DFT results

formula & space group & system & functional & remark & result & experiment \\
\hline
cubic Ta₃NbRh₁₂ & Im3̄m, no. 229 & - & r2SCAN & - & electronic DOS in a window of about ±0.4 eV centered on the Fermi energy 0.566 states/eV per atom; enthalpy of mixing ΔH_mix from the Pm3̄m end members TaRh₃ and NbRh₃ 0.593 meV/atom & - \\
hexagonal BeO & P6₃/m, no. 176 & - & HSE06 & - & unit-cell edge length a 6.385 Å; unit-cell parameter c 2.744 Å; theoretical density 2.572 g/cc; avg. NN distance rNN 1.579 Å; smallest interatomic separation 1.579 Å & BeO (alpha, hexagonal, P63mc): density = 3 g/cm³ \\
(101̄1)-oriented AlB2-type YB₂ surface & - & slab thickness = 6.8 Å & SG4 & - & work function 3.26 eV & - \\
tetragonal TiGa₂Al₃ & P4̄m2, no. 115 & - & PET-OMAD-S (machine-learned potential) & - & atomic volume 16.4 Å3/atom & - \\
(010)-oriented monoclinic RuRh₂Co₂Al₅ surface & Cm, no. 8 & slab thickness = 6.2 Å & GAM & - & work function 4.62 eV & - \\
(100)-oriented monoclinic CsRbBi₂S₄ surface & C2, no. 5 & slab thickness = 7.8 Å & r2SCAN & - & electron affinity 2.27 eV & - \\
orthorhombic Ga₂Al₄AsSb₅ & Pmm2, no. 25 & - & mTASK & - & computed maximum gap around the Fermi energy 1.505 eV; computed E_LUMO − E_HOMO 1.505 eV & - \\
Nb₂RhS₆ & - & neutral vacancy on the sulfur sublattice (VS) (site 1 of 3) in a sheet, 45-atom supercell & r2SCAN & - & work function 5.87 eV & - \\
monoclinic Sn₄GeSSe₉ & Cm, no. 8 & - & optPBE-vdW & - & hole conductivity effective mass (directional harmonic mean) 0.407 m_e & - \\
(001)-oriented monoclinic NbWMo₂C₂ surface & P2₁, no. 4 & slab thickness = 18.2 Å & r2SCAN & - & avg. NN distance rNN 2.094 Å; slab thickness d between the centres of the outermost atoms 16.78 Å; smallest interatomic separation 2.009 Å & - \\
TiTaW2 & Imm2 & (010) surface, 9.0 Å film & LDA & doubtful: it includes the strain energy of another functional's geometry & E_surf 2.92 J/m² & - \\
rhombohedral GaAl₅P₆ & R3, no. 146 & nickel replacing aluminum (NiAl) (site 2 of 3), on 1 of 20 sublattice sites & r2SCAN+rVV10 & - & M_tot per cell 3 Bohr magnetons; largest atomic spin magnetic moment 1.308 Bohr magnetons & - \\